Computed values

F-terminated α-cristobalite SiO₂(101) surface (4.9 F/nm²) after replacement of 3.7 O atoms per nm² with 2 F each, reaction O(surface) + F2(g) → 2 F(surface) + 1/2 O2(g), 1.63 nm² surface cell by rev-vdW-DF2//r2SCAN+rVV10 (remark: not checked against measurements) => mean reaction energy between zero coverage and this coverage -3.72 eV
previously adsorbate-free noncrystalline InGaZnO₄ surface in which 6.0 oxygen atoms per nm² have been exchanged for sulfur, reaction O(surface) + H2S(g) → S(surface) + H2O(g), 1.16 nm² surface cell by rev-vdW-DF2//r2SCAN+rVV10 (remark: not checked against measurements; a rebuilt layer, which a real surface needn't reach; one patch of a glass that a learned potential made) => mean reaction energy between zero coverage and this coverage -1.03 eV, mean ΔE_rxn from 3.4 nm⁻² up to this coverage -0.85 eV
initially bare β-Si3N4(10-10), after replacing 2.3 N per nm² by 3 Cl each, reaction N(surface) + 3/2 Cl2(g) → 3 Cl(surface) + 1/2 N2(g), 1.32 nm² cell by RPBE//r2SCAN+rVV10 (remark: not checked against measurements; a rebuilt layer, which a real surface needn't reach) => mean reaction energy between zero coverage and this coverage -5.69 eV
initially bare rutile TiO2(110), after replacing 0.9 O per nm² by 2 Cl each, reaction O(surface) + 2 HCl(g) → 2 Cl(surface) + H2O(g), 1.15 nm² cell by RPBE//r2SCAN+rVV10 (remark: not checked against measurements; a rebuilt layer, which a real surface needn't reach; sensitive to the slab's thickness) => mean reaction energy between zero coverage and this coverage -0.58 eV
initially adsorbate-free monoclinic ZrO₂(1̄11) after uptake of 1.5 HF per nm², reaction HF(g) → HF(surface, split or whole), 1.33 nm² surface cell by rev-vdW-DF2//r2SCAN+rVV10 (remark: not checked against measurements) => mean reaction energy between zero coverage and this coverage -1.87 eV, mean ΔE_rxn from 0.8 nm⁻² up to this coverage -1.84 eV
O/Ge(100), coverage 3.1 O nm⁻², adsorbed on the clean p(2×2) buckled-dimer reconstruction, reaction O(g) → O(surface), 1.28 nm² surface cell by r2SCAN+rVV10 (remark: this method missed its lab check on metals; a rebuilt layer, which a real surface needn't reach) => mean reaction energy between zero coverage and this coverage -5.47 eV
initially clean bixbyite Y₂O₃(111) after adsorption of 6.2 HF/nm², reaction HF(g) → HF(surface, split or whole), 1.94 nm² surface cell by HSE06//r2SCAN+rVV10 (remark: not checked against measurements; a rebuilt layer, which a real surface needn't reach) => mean reaction energy between zero coverage and this coverage -2.10 eV, mean ΔE_rxn from 4.6 nm⁻² up to this coverage -1.61 eV
initially bare Si0.5Ge0.5(100), with buckled dimers (p(2×2)), after adsorbing 4.9 F per nm², reaction F(g) → F(surface), 1.23 nm² cell by RPBE//r2SCAN+rVV10 (remark: r2SCAN+rVV10 missed its lab check on metals; a rebuilt layer, which a real surface needn't reach; one random arrangement of the alloy) => mean reaction energy between zero coverage and this coverage -5.04 eV
H-terminated Si(100)-(2×1), one H per dimer atom, after substituting F for 3.4 H per nm², reaction H(surface) + 1/2 F2(g) → F(surface) + 1/2 H2(g), 1.18 nm² surface cell by rev-vdW-DF2//r2SCAN+rVV10 (remark: r2SCAN+rVV10 missed its lab check on metals) => mean reaction energy between zero coverage and this coverage -3.68 eV
clean Cu(111) surface after uptake of 6.1 H atoms/nm², reaction 1/2 H2(g) → H(surface), 0.66 nm² surface cell by RPBE//r2SCAN+rVV10 (remark: r2SCAN+rVV10 missed its lab check) => mean reaction energy between zero coverage and this coverage -0.08 eV, mean ΔE_rxn from 4.6 nm⁻² up to this coverage -0.09 eV
4H-SiC(0001), with one H on each top Si atom, after replacing 9.2 H per nm² by F, reaction H(surface) + 1/2 F2(g) → F(surface) + 1/2 H2(g), 0.98 nm² surface cell by r2SCAN+rVV10 (remark: this method missed its lab check on metals; a rebuilt layer, which a real surface needn't reach; on the hexagonally stacked one of this polytype's two terraces) => mean reaction energy between zero coverage and this coverage -4.20 eV
clean Ru(101̄0) surface after uptake of 17.4 O atoms/nm², reaction 1/2 O2(g) → O(surface), 0.92 nm² surface cell by RPBE//r2SCAN+rVV10 (remark: r2SCAN+rVV10 missed its lab check; a rebuilt layer, which a real surface needn't reach; r2SCAN+rVV10's magnetism here may be an artefact) => mean reaction energy between zero coverage and this coverage -1.58 eV, mean ΔE_rxn from 13.1 nm⁻² up to this coverage -0.65 eV
clean Mo(100) surface after uptake of 5.1 S atoms/nm², reaction 1/2 S2(g) → S(surface), 0.79 nm² surface cell by r2SCAN+rVV10 (remark: this method missed its lab check; r2SCAN+rVV10's magnetism here may be an artefact) => mean reaction energy between zero coverage and this coverage -4.55 eV, mean ΔE_rxn from 2.5 nm⁻² up to this coverage -4.54 eV
initially bare InP(110), after adsorbing 2.7 F per nm², reaction F(g) → F(surface), 1.47 nm² cell by RPBE//r2SCAN+rVV10 (remark: r2SCAN+rVV10 missed its lab check on metals; a rebuilt layer, which a real surface needn't reach) => mean reaction energy between zero coverage and this coverage -4.11 eV
clean Al(110) surface after uptake of 6.7 O atoms/nm², reaction H2O(g) → O(surface) + H2(g), 0.90 nm² surface cell by rev-vdW-DF2//r2SCAN+rVV10 (remark: r2SCAN+rVV10 missed its lab check; a rebuilt layer, which a real surface needn't reach) => mean reaction energy between zero coverage and this coverage -2.18 eV
originally adsorbate-free diamond(100) with rows of non-buckled dimers in 2×1 order, with 7.9 F nm⁻² added by adsorption, reaction F(g) → F(surface), 1.01 nm² surface cell by RPBE//r2SCAN+rVV10 (remark: r2SCAN+rVV10 missed its lab check on metals; r2SCAN+rVV10's magnetism here may be an artefact) => mean reaction energy between zero coverage and this coverage -4.46 eV
a-HfO₂ surface after ligand exchange of 3.3 OH/nm² by Cl, starting from 6.7 OH/nm², reaction OH(surface) + HCl(g) → Cl(surface) + H2O(g), 1.20 nm² surface cell by HSE06//r2SCAN+rVV10 (remark: not checked against measurements; a rebuilt layer, which a real surface needn't reach; one patch of a glass that a learned potential made) => mean reaction energy between zero coverage and this coverage -0.39 eV, mean ΔE_rxn from 1.7 nm⁻² up to this coverage -0.26 eV
wurtzite ZnO(101̄0) with 11.9 H/nm² adsorbed on the bare surface, reaction H(g) → H(surface), 1.34 nm² surface cell by r2SCAN+rVV10 (remark: not checked against measurements) => mean reaction energy between zero coverage and this coverage -2.62 eV
initially clean α-Al₂O₃(0001) surface after adsorption of 2.9 HBr molecules per nm², reaction HBr(g) → HBr(surface, split or whole), 1.37 nm² surface cell by RPBE//r2SCAN+rVV10 (remark: not checked against measurements) => mean reaction energy between zero coverage and this coverage -1.71 eV, mean ΔE_rxn from 0.7 nm⁻² up to this coverage -1.68 eV
clean W(110) surface after uptake of 10.6 O atoms/nm², reaction 1/2 O2(g) → O(surface), 0.85 nm² surface cell by RPBE//r2SCAN+rVV10 (remark: r2SCAN+rVV10 missed its lab check) => mean reaction energy between zero coverage and this coverage -3.69 eV, mean ΔE_rxn from 7.1 nm⁻² up to this coverage -3.42 eV
GaN(0001), with OH on three in four of the top Ga atoms and H2O on the rest, after replacing 2.9 OH per nm² by Br, reaction OH(surface) + HBr(g) → Br(surface) + H2O(g), 1.05 nm² cell by RPBE//r2SCAN+rVV10 (remark: not checked against measurements; a rebuilt layer, which a real surface needn't reach; the polar slab has an unscreened field; the starting surface has a lower form) => mean reaction energy between zero coverage and this coverage -0.64 eV, mean ΔE_rxn from 1.0 nm⁻² up to this coverage -0.70 eV
initially bare CoSi2(111), ending in a Si-Co-Si trilayer, after adsorbing 8.2 F per nm², reaction F(g) → F(surface), 1.10 nm² cell by RPBE//r2SCAN+rVV10 (remark: not checked against measurements) => mean reaction energy between zero coverage and this coverage -4.82 eV
initially bare NiAl(110), after adsorbing 4.3 H per nm², reaction 1/2 H2(g) → H(surface), 0.92 nm² cell by r2SCAN+rVV10 (remark: this method missed its lab check) => mean reaction energy between zero coverage and this coverage -0.44 eV, mean ΔE_rxn from 1.1 nm⁻² up to this coverage -0.45 eV
initially bare bixbyite In2O3(111), after replacing 1.7 O per nm² by S, reaction O(surface) + 1/2 S2(g) → S(surface) + 1/2 O2(g), 1.78 nm² surface cell by rev-vdW-DF2//r2SCAN+rVV10 (remark: not checked against measurements) => mean reaction energy between zero coverage and this coverage 0.43 eV